First-principles data

Formula & Space group & Case & Functional & Remark & Result \\
\hline
a-SiO$_2$/a-InGaZnO$_4$ stack (model 2) & - & In atom (bonded to 5 O at 2.03 to 2.20 Å; 4.3 Å from the defect's centre; 1.4 Å into the amorphous InGaZnO4 from the interface) at an O vacancy with added H (charge +3; 0.3 Å into the amorphous InGaZnO4 from the interface) in a stack & PBEsol ΔSCF on HSE06 geometries & atoms' shifts narrowly missed their lab check; one small model of the interface; includes a wider rearrangement of the stack; atoms move off their sites; the passivant doesn't stay bonded at the defect; a final state kept from drawing electrons into an empty level & XPS binding-energy shift of In 3d from the same atom's defect-free value 0.82 eV; In 3d chemical shift due to initial-state effects, relative to the same atom in the defect-free system 0.91 eV; In 3d chemical shift due to final-state effects, relative to the same atom in the defect-free system -0.09 eV \\
adsorbate-free rutile-type TiO$_2$(110) & - & ordered monolayer of the amine C10H6F17N (R-NH2 → RNH2*, R = 1H,1H,2H,2H-perfluorodecyl) & optB88-vdW on rev-vdW-DF2 geometries & not checked against measurements; sensitive to the slab's thickness; a small difference, which magnifies errors & reaction energy ΔE$_r$ per molecule inserted into the monolayer (from 2.09 to 2.61 molecules/nm², negative if downhill) -2.8 eV; reaction energy ΔE$_r$ per molecule inserted into the monolayer (from 2.61 to 3.49 molecules/nm², negative if downhill) -1.7 eV \\
reactant complex of the gas-phase ligand exchange ScCl3 + Si(CH3)3(N(CH3)2) → Sc(N(CH3)2)Cl2 + SiCl(CH3)3 & - & spin singlet & PBE0-D3(BJ)//ωB97X-D3(BJ) & not checked against measurements & enthalpy at 298 K with respect to the infinitely separated reactants -169.9 kJ mol⁻¹ \\
cubic In$_2$O$_3$ & - & complex formed by N substituting for O and an In vacancy, In site with O coordination number 6 and average bond distance 2.19 Å, supercell moment 1 μB for charge +3, 0 μB for charge +2 & HISS + one-dimensional multiphonon theory with HSE06 coupling & it has rearranged away from the named sites; one charge is never the lowest (negative U); the same atoms are lower as another defect; other routes probably dominate; such values missed their lab check badly, and real capture can be far faster & direct nonradiative multiphonon electron capture cross section at T = 300 K, initial charge state +3 7.2e-19 cm² \\
PH$_3$/β-Si$_3$N$_4$(0001) with 6.0 nm⁻² Si–H and 6.0 nm⁻² NH & - & associative (non-dissociative) adsorption at 0.67 nm⁻² & r2SCAN+rVV10 & not checked against measurements & E$_{ads}$ (negative for stable adsorption) -0.27 eV \\
short-circuited metal-insulator-metal stack (metal: Pt(111), insulator: wurtzite Al$_{0.67}$Sc$_{0.33}$N(0001)) & - & 8 cation planes thick, ordered alloy with zigzag chains of the rarer cation, fcc Pt strained to fit the film, abrupt single-domain model, polarized from bottom to top, with one added N atom in the layer of cation plane 4 from the bottom, one per 55 Å², neutral cell & spin-polarized r2SCAN+rVV10 on geometries relaxed without spin & not checked against measurements & added-N formation energy with N$_2$ at 0 K as reference, no corrections 3.09 eV \\
rhombohedral perovskite AlLaO$_3$ & - & Ar diffusing interstitially, path: the lowest for long-range travel, charge 0 & DFT-r2SCAN & rough, as the host's stress is far from linear; a rival form or path lies close; not checked against measurements & E$_m$(ΔV/V$_0$ = -1.5%, hydrostatic strain) 1.070 eV; E$_m$(ΔV/V$_0$ = +1.5%, hydrostatic strain) 0.928 eV \\
free-standing (010) slab of polar orthorhombic (Pca21) HfO$_2$ with 6 cation layers & - & P ∥ c, bare 2×1 slab cell, 2 Y-for-Hf substitution(s) and 1 O vacancy per 53 Å², dopants mid-film & one-shot HSE06 on r2SCAN+rVV10 orbitals and geometries & not checked against measurements; includes the doped film's leaving its phase & dopant solution energy (bixbyite Y$_2$O$_3$ consumed, monoclinic HfO$_2$ formed) -0.391 eV per Y \\
gaseous RhH(Me-amd)F(CO)2 & - & Me-amd: N,N'-dimethylacetamidinate & ωB97X-D3(BJ) & a species has a lower, rearranged form & total dipole moment 2.74 D \\
amorphous Ga-Zn oxide (Ga:Zn = 1:2) & - & Zn atom (with a share of the trapped electrons; neighbours O at 1.94, 1.98 and 2.00 Å; nearest metal Zn at 2.50 Å; 1.76 Å from the defect) at an O vacancy with one H 3.9 Å away (charge -1; as H on metal; the missing O was bonded to 4 Zn; the metals nearest to the vacant site are Zn at 1.6 Å, Zn at 1.8 Å, Zn at 1.9 Å, Zn at 2.1 Å and Zn at 2.9 Å) & DFT-r2SCAN & not checked against measurements; a learned potential made the glass; it may ionize in a larger cell; metals trap two of the electrons, and in HSE06 such forms are almost never as stable as charge +1; without the cell's charged background, about 0.2 eV higher per unit of positive charge; with the core hole its sign may differ & initial-state contribution to the Zn 1s binding energy shift from the average over Zn atoms in the defect-free film 0.32 eV; Zn 1s binding energy shift without final-state effects, relative to the same atom in the absence of the defect 0.78 eV \\
amorphous oxide of In and Zn in the atomic ratio 5:1 & - & In atom (bonded to 4 O and 1 H; to 5 O without the defect; 2.10 Å from the defect) at an O vacancy holding one H (charge +1; as H on metal; the missing O was bonded to 4 In; nearest metals In at 2.1 Å, In at 2.2 Å, In at 2.2 Å, In at 2.4 Å and In at 3.8 Å) & DFT-r2SCAN & such values missed their lab check, which had only other elements; a learned potential made the glass; includes a lasting rearrangement of the glass & ¹¹⁵In quadrupolar coupling constant C_Q 204 MHz; quadrupolar asymmetry 0.84 \\
Ru(10-10) with 9.8×10¹⁴ O/cm² on its terrace & - & etch step *RuO + *O → RuO2(g) (the Ru is an adatom, and takes O from the terrace), surface area of 0.92 nm² per cell & r2SCAN+rVV10 & another form of the site takes a further ligand with no barrier; r2SCAN+rVV10's magnetism here may be an artefact & zero-point-energy contribution to the activation barrier -0.03 eV \\
monoclinic ZrO2 & P21/c & Si on Zr's site next to Si on Zr's site, charge +1, spin 1/2, about C1 symmetry, nucleus: O with 2 Si at 1.66 to 1.88 Å and 1 Zr at 2.37 Å, 4.26 Å from the atom with the most spin & PBEsol on HSE06 geometries & - & isotropic hyperfine interaction with the oxygen-17 nucleus -2.04 MHz; electron–nuclear dipolar coupling constant T for ¹⁷O (A∥ = A$_{iso}$ + 2T) -5.89 MHz; ∫(ρ↑ − ρ↓) dV over the atom's Voronoi cell 0.035 electrons \\
C interstitial near the interface of SiO$_2$ on the (0001) and (000-1) faces of 4H-SiC, model 3 & - & 1.5 Å into 4H-SiC from interface 1 (Si-face (0001), SiO$_2$/4H-SiC), 2 C + 1 Si bonds at q = +2, 1 C + 3 Si bonds at q = -2 & DFT-HSE06 & one site in one model; its depth differs with its charge; this method missed its lab check & effective correlation energy U_eff at charge state -1 0.62 eV \\
Cl/Si(100)-(2×1) (1 ML, one Cl per dimer atom) & - & C atom (bonded to 2 H, and to Cl and Si of the surface) of intact adsorbed CH2, areal coverage of 0.85 per square nanometer & r2SCAN ΔSCF on r2SCAN+rVV10 geometries & not checked against measurements; at best metastable, as a reacted form is lower; less sure, as electrons probably drifted into a level that the hole pulls down & shift in C 1s core ionisation energy relative to carbon attached to 4 H in CH$_4$ gas 0.16 eV; final-state effect on the C 1s core-electron binding energy shift from C bonded to 4 H in gaseous CH$_4$ -3.32 eV \\
amorphous 2:1:3 indium-gallium-zinc oxide & - & O atom (bonded to 1 Ga and 3 Zn at 1.94 to 2.24 Å), defect-free quenched configuration #5 & LAK on r2SCAN geometries & such values missed their lab check; a learned potential made the glass & ¹⁷O quadrupole coupling C_Q (eQV_zz/h) 2.53 MHz \\
N2H4 adsorbed on Mo(110) precovered with 1.7 C6H6 per nm² & - & 1.75 nm² cell & r2SCAN+rVV10//rev-vdW-DF2 & the same calculation in rev-vdW-DF2 missed its lab check on clean surfaces & adsorption energy (negative values indicate binding) -1.46 eV \\
amorphous 1:3:2 indium-gallium-zinc oxide & - & O atom (bonded to 1 In, 1 Ga and 1 Zn; 3.61 Å from the defect) at an O vacancy (charge +2; the missing O was bonded to 3 Ga and 1 Zn; nearest metals Ga at 2.1 Å, Ga at 2.3 Å, Ga at 2.3 Å, Zn at 2.4 Å and Ga at 3.0 Å) & DFT-r2SCAN & such values missed their lab check; a learned potential made the glass & ¹⁷O quadrupole coupling C_Q (eQV_zz/h) 2.62 MHz; quadrupolar asymmetry 0.63 \\
densified non-crystalline SiO$_2$ & - & reaction Si-O + NH3 → Si-NH2 + H-O of one molecule with one Si-O bond, one site picked for a low TS, d(Si–O) = 1.64 Å, CN(attacked Si) = 4 O, CN(leaving O) = 2 Si, θ(Si–O–Si) = 122°, pre-reactive complex & r2SCAN+rVV10 & the glass is a bond-switching model & Si(attacked)–O(leaving) distance 1.69 Å; distance from the molecule-derived N to the attacked Si site 2.05 Å; separation between the incoming molecule's N and the transferred H 1.02 Å; separation between the departing oxygen and the hydrogen being transferred 2.36 Å \\
lone B ad-atom directly on TaC(100), with no layer in between & - & - & transition-state theory on RPBE with r2SCAN+rVV10's prefactor & the same calculation in r2SCAN+rVV10 missed its lab check on barriers & surface-diffusion hop rate per path, lowest-barrier direction, 25 °C 90000 s⁻¹; surface-diffusion hop rate per path, lowest-barrier direction, 100 °C 2.8e+06 s⁻¹; surface-diffusion hop rate per path, lowest-barrier direction, 250 °C 1.4e+08 s⁻¹; surface-diffusion hop rate per path, lowest-barrier direction, 400 °C 1.2e+09 s⁻¹ \\
one scandium atom incorporated on the silicon sublattice of CoSi$_2$ at 3.8 Å below the Co/Si-terminated (110) face & - & - & r2SCAN+rVV10 on rescaled rev-vdW-DF2 geometries & the same calculation in rev-vdW-DF2 missed its lab check on pure metals & substitution energy of Sc for Si relative to bulk Sc and bulk Si 0.52 eV \\
SiBrCl2 adsorbed on Si-terminated ZrSi2(021) (axes c < a < b) & - & - & RPBE//rev-vdW-DF2 & the same calculation in rev-vdW-DF2 missed its lab check & formation energy relative to HCl(g), SiH$_4$(g), HBr(g) and H$_2$(g) -2.36 eV \\
gas-phase dissociation VEt4⁻ → VEt3⁻ (rearranged) + C2H5 & - & - & ωB97M-V//ωB97X-D3(BJ) & not checked against measurements & fragmentation energy at 0 K 2.60 eV \\
AlP (F-43m) with Te on 3.12% of the P sites (7.6×10²⁰ cm⁻³) & - & periodic array of neutral dopants, at the undoped r2SCAN lattice, no spin-orbit coupling & TASK on r2SCAN geometries & the same calculation in HSE06 missed its lab check; the Fermi level is uncertain & Fermi energy measured from the top of the valence band 2.767 eV \\